Q: What does rev-vdW-DF2 give for CH₃OH adsorbed on Rh(111) with a precoverage of 3.0 PF₃ nm⁻² (surface cell area 1.01 nm²)?
A: The minimum adsorbate–surface O–Rh distance is 2.23 Å, the length of the C–H bond in the adsorbed state is 1.10 Å, the length of the C–O bond in the adsorbed state is 1.45 Å and the length of the O–H bond in the adsorbed state is 0.98 Å.